| Formula | Symmetry | Case | Functional | Remark | Result |
|---|---|---|---|---|---|
| Co2Ti3 | P4/mmm, #123 | - | r2SCAN+rVV10 | - | density of states within about 0.2 eV of the Fermi level 0.744 states/eV per atom; spin polarisation near the Fermi level 40.94 %; largest spin moment on one atom 1.377 μB |
| TlTe (thallium monotelluride) | C2/c, #15 | Zn(Tl), on 1 of 16 sublattice sites | HSE06 hybrid DFT | doubtful | density of states within about 0.4 eV of the Fermi level 0.135 states/eV per atom |